First-principles data

Task: estimate the r2SCAN+rVV10 result for the HfTe₂/MoSSe monolayer (Se side down) contact.
Answer: rigid work of separation 0.267 J/m^2, equilibrium interlayer distance deq 3.60 Å, WF of the contact 4.88 eV and ΔE_vac on adding the sheet 0.707 eV

Task: estimate the r2SCAN+rVV10 result for the 1T-TaS₂/WSe₂ monolayer contact.
Answer: rigid work of separation 0.353 J/m^2, equilibrium interlayer distance deq 3.20 Å, WF of the contact 5.20 eV and ΔE_vac on adding the sheet -0.193 eV